Computed values

compound; case; functional; remark; result
ZrO2 with the monoclinic P21/c structure and 6.25% cationic substitution by Ce; coherent with the (111) plane of the polar phase at +1% biaxial strain, in its own most stable orientation, one SQS supercell (Zr30Ce2O64); r²SCAN+rVV10; -; "effective coordination number of Ce 6.6; d_mean(Ce), bond length 2.249 angstrom; effective coordination number of Zr 6.7; d_mean(Zr), bond length 2.139 angstrom; effective coordination number of O 3.3; d_mean(O), bond length 2.140 angstrom"
monoclinic (P21/c) Hf0.5Zr0.5O2 with Ce on 6.25% of the cation sites; clamped to the polar phase's (111) plane at 0% biaxial strain, in its own lowest orientation, one quasi-random Hf15Zr15Ce2O64 cell; r²SCAN+rVV10; the monoclinic phase is strongly distorted; "effective coordination number of Ce 6.4; d_mean(Ce), bond length 2.264 angstrom; effective coordination number of Hf 6.2; d_mean(Hf), bond length 2.114 angstrom; effective coordination number of Zr 6.3; d_mean(Zr), bond length 2.133 angstrom"